[PBEsol+SOC] UFe4Si4 in I4/m, +3.6% biaxial strain in the (001) plane, other dimensions held (remark: not the ground state): density of states within about 0.2 eV of the Fermi level = 1.314 states/eV per atom, largest spin moment on one atom = 1.674 μB, largest orbital moment on one atom, in size = 1.977 μB
[BLYP] A15 Ti3Ir in Pm-3n: density of states within about 0.2 eV of the Fermi level = 1.452 states/eV per atom
[GGA-PBEsol] TaNbInC in P-3m1: density of states within about 0.2 eV of the Fermi level = 0.420 states/eV per atom, shear modulus (Hill average) = 109.2 GPa, Young's modulus (Hill average) = 272.4 GPa, elastic constant C11 = 321.3 GPa, elastic constant C12 = 88.36 GPa, elastic constant C13 = 125.8 GPa
[GGA-PBEsol] cubic TiRhCoTl intermetallic in F-43m: density of states within about 0.2 eV of the Fermi level = 0.550 states/eV per atom, mean Fermi velocity = 3.027 10⁵ m/s, spin polarisation near the Fermi level = 49.12 %, shear modulus (Hill average) = 44.40 GPa, Young's modulus (Hill average) = 123.1 GPa, elastic constant C11 = 212.5 GPa
[r²SCAN] orthorhombic PdSn3 intermetallic in Pmmn (remark: doubtful: the k-mesh, or the interpolation on it, may be too coarse): density of states within about 0.2 eV of the Fermi level = 0.446 states/eV per atom
[SCAN] tetragonal zirconium titanium silicide ZrTiSi in I4/mmm: density of states within about 0.2 eV of the Fermi level = 0.914 states/eV per atom
[LDA] cubic strontium zirconium tantalum oxide Sr2ZrTaO6 in Fm-3m, uniaxial [110] strain of -0.5%: density of states within about 0.2 eV of the Fermi level = 0.189 states/eV per atom
[rVV10] rhombohedral scandium bismuth selenide ScBi2Se4 in R-3m: density of states within about 0.2 eV of the Fermi level = 0.458 states/eV per atom, elastic constant C11 = 72.01 GPa, elastic constant C12 = 26.85 GPa, elastic constant C13 = 29.51 GPa, elastic constant C33 = 74.34 GPa, elastic constant C44 = 2.47 GPa
[LDA] orthorhombic Ta2Ir5Co intermetallic in Amm2, (001) biaxial strain, ε = +1%: density of states within about 0.2 eV of the Fermi level = 0.495 states/eV per atom
[r²SCAN] URuGa5 in P4/mmm, +2.4% shear strain between [110] and [001] (remark: not the ground state): density of states within about 0.2 eV of the Fermi level = 0.500 states/eV per atom, spin polarisation near the Fermi level = 22.99 %, largest spin moment on one atom = 2.188 μB
[GW (G0W0 from PBE)] tetragonal V2RhPt intermetallic in P4/mmm: density of states within about 0.2 eV of the Fermi level = 0.787 states/eV per atom, mean Fermi velocity = 4.418 10⁵ m/s
[MVS] CrCo2Ge in Fm-3m: density of states within about 0.2 eV of the Fermi level = 0.677 states/eV per atom, mean Fermi velocity = 1.813 10⁵ m/s, spin polarisation near the Fermi level = 67.89 %, largest spin moment on one atom = 2.371 μB
[GGA-PBEsol] orthorhombic cesium magnesium tin arsenide CsMg2Sn2As3 in Pmmm: density of states within about 0.2 eV of the Fermi level = 0.179 states/eV per atom
[r²SCAN+rVV10] NbSn2S5Se in P3m1, -0.75% uniaxial strain along [11-20]: density of states within about 0.2 eV of the Fermi level = 0.258 states/eV per atom, energy relative to the unstrained cell = 0.542 meV/atom, uniaxial stress, positive in tension = -1.008 GPa
[LDA] Ca3Ga4Si2 in C2/m, +1% uniaxial strain along [100]: density of states within about 0.2 eV of the Fermi level = 0.301 states/eV per atom
[LDA] Ta in Im-3m: density of states within about 0.2 eV of the Fermi level = 1.381 states/eV per atom, mean Fermi velocity = 5.909 10⁵ m/s